Simulation summary

## InGaO3 (space group R-3), -2.4% uniaxial strain along [1-100]
DFT-PBEsol results
remark: doubtful
hole eff. mass (directional harmonic avg.): 1.418 mₑ

## AlLiMn4Se8 (space group F-43m)
SevenNet-l3i5 (machine-learned potential) results
remark: not the ground state
softest optical mode frequency at q = 0 (negative if unstable): 63.44 1/cm

## Se2Sn3Te (space group P-3m1), biaxially strained by -1.5% in the (0001) plane
SevenNet-0 (machine-learned potential) results
softest optical mode frequency at q = 0 (negative if unstable): -52.72 1/cm

## HgLiMgPd (space group F-43m)
PET-OMat-S (machine-learned potential) results
volume: 17.4 Å³/atom

## Al4As3Sb (space group P-43m), biaxially strained by +0.75% in the (001) plane
GFN1-xTB (tight binding) results
volume: 22.7 Å³/atom

## AlBi4In3 (space group P-43m)
DFT (LDA) results
theoretical band gap E_g: 0.00 eV

## BiS3Sb (space group Immm), at p = 2 GPa
DFT-r2SCAN results
remark: doubtful
electronic DOS in a window of about ±0.2 eV centered on the Fermi energy: 0.299 states/eV per atom

## As2HgO6 (space group P-31m)
PBE0 results
theoretical band gap E_g: 2.88 eV

## BaO6Pt3 (space group Cmmm)
MACE-MPA-0 (machine-learned potential) results
bulk modulus B: 151 GPa

## MoO2Br2, sheet, +0.5% biaxial strain in its plane
DFT-PBE results
mean nearest-neighbour (NN) spacing: 2.030 Å
thickness t measured between outermost atomic centres: 4.827 Å
shortest Mo–X distance (X in the first shell): 1.732 Å

## AlGaSb2 (space group P3m1)
DFT (LDA) results
remark: doubtful: the gap is so narrow that the bands may be inverted
hole eff. mass (directional harmonic avg.): 0.090 mₑ

## CuNiPdSn (space group F-43m), using the AgCuNiSn cell parameters
DFT-PBEsol results
mean nearest-neighbour (NN) spacing: 2.686 Å
⟨d_NN⟩ (Pd site, 8-fold coordination): 2.686 Å